Computed values

| formula | space group | theory | result |
|---|---|---|---|
| D019 WIr3 | - | r2SCAN meta-GGA | interband ε2 (0.5 eV) 45; interband ε2 (0.75 eV) 45; interband ε2 (1 eV) 38; interband ε2 (1.25 eV) 33; interband ε2 (1.5 eV) 29; interband ε2 (2 eV) 29 |
| monoclinic intermetallic LaMg3Sn2 | C2/m | r2SCAN meta-GGA | interband ε2 (3 eV) 17; interband ε2 (5 eV) 4.7 |
| monoclinic Ag2F5 (silver fluoride) | C2/c | r2SCAN meta-GGA | interband ε2 (0.5 eV) 11; interband ε2 (0.75 eV) 15; interband ε2 (1 eV) 14; interband ε2 (1.25 eV) 10; interband ε2 (1.5 eV) 7.1; interband ε2 (2 eV) 3.9 |
| tetragonal intermetallic Y4ZrPd15 | P4/mmm | r2SCAN meta-GGA | interband ε2 (0.5 eV) 13; interband ε2 (0.75 eV) 3.6; interband ε2 (1 eV) 4.6; interband ε2 (1.25 eV) 8.0; interband ε2 (1.5 eV) 6.5; interband ε2 (2 eV) 22 |